Computed values

cubic rhodium monohydride (RhH) (No. 225), (100) surface plane, outermost layer RhH, subsurface RhH
functional: r2SCAN meta-GGA
work function: 4.94 eV

monoclinic MgPSeS2 (No. 12), F atom occupying a S lattice site
functional: r2SCAN+rVV10 with HSE06 band edges
transition level above valence band (+1/0): 0.84 eV
transition level below conduction band (+1/0): 2.61 eV
transition level above valence band (0/-1): 1.24 eV
transition level below conduction band (0/-1): 2.21 eV

Rb2Mn(SO4)2·6H2O (P21/c), (010) surface, ending in O over H
functional: r2SCAN+U
surface energy: 0.32 J/m²

tetragonal ordered Mg0.5Cd0.5SiAs2 (001) (No. 82), outermost layer a half-occupied layer of CdSi, subsurface 2 As, from the bulk band edges
functional: r2SCAN meta-GGA
ionization potential: 4.95 eV

tetragonal Sr5Sb3F (112) (No. 140), outermost layer 2 Sr, subsurface Sr, from the bulk band edges
functional: r2SCAN+rVV10
ionization potential: 2.54 eV

ZrN (Fm-3m), Sn migration by the vacancy mechanism, rock-salt, on Zr's site, paired with a vacancy of Zr
functional: r2SCAN meta-GGA
migration barrier (in all three dimensions): 3.81 eV
top of the highest hop in which the guest moves: 1.56 eV

PdPb2 (I4/mcm), (110) surface, ending in half a plane of Pb over Pb
functional: r2SCAN meta-GGA
outer atoms move out from slab middle (Pb): -0.31 Å

tetragonal TlCl2 (001) (No. 88), outermost layer Cl, subsurface Tl
functional: r2SCAN+rVV10
surface energy: 0.19 J/m²

orthorhombic Al6Zn2Pt (100) (No. 71), outermost layer Al6Zn2Pt, subsurface Al6Zn2Pt
functional: r2SCAN meta-GGA
tensile surface stress averaged over directions: 1.5 N/m

orthorhombic HgBaSe2 (No. 26), Se interstitial
functional: r2SCAN+rVV10 with HSE06 band edges
remark: further charges may be stable
emission width at 300 K (electron capture at charge +1): 0.31 eV

Ga2S3 (Imm2), interstitial Ga
functional: DD-RSH-CAM
transition level above valence band (+3/+1): 1.51 eV
transition level below conduction band (+3/+1): 1.64 eV
transition level above valence band (+1/-1): 2.39 eV
transition level below conduction band (+1/-1): 0.76 eV
transition level above valence band (-1/-3): 2.87 eV
transition level below conduction band (-1/-3): 0.28 eV

tetragonal AlMg2AgTe4 (110) (No. 121), outermost layer Te, subsurface 2 Mg, from the bulk band edges
functional: r2SCAN+rVV10
electron affinity: 3.46 eV

elemental silicon (Si), substitutional N
functional: HSE06 hybrid DFT
remark: shallow levels aren't counted
highest stable charge: 1 e
lowest stable charge: -1 e

Sr3P14 (P21/c), O on P's site, site 4e at 0.25 0.0 0.68
functional: HSE06 hybrid DFT
remark: further charges may be stable
transition level above valence band (+1/-1): 1.71 eV
transition level below conduction band (+1/-1): 0.84 eV
transition level above valence band (-1/-2): 1.92 eV
transition level below conduction band (-1/-2): 0.62 eV
transition level above valence band (-2/-3): 2.19 eV
transition level below conduction band (-2/-3): 0.35 eV

rhombohedral Ba7ZrB6O18 (No. 148), Ba-on-Zr antisite defect
functional: r2SCAN with HSE06 band edges
remark: further charges may be stable
unpaired electrons (charge -1): 1
unpaired electrons (charge -2): 0.00

Sr3MgGeN4 (Pnna), neutral Ge vacancy, Ge-rich
functional: r2SCAN meta-GGA
unrelaxed formation energy: 8.09 eV
change of net moment: 2 μB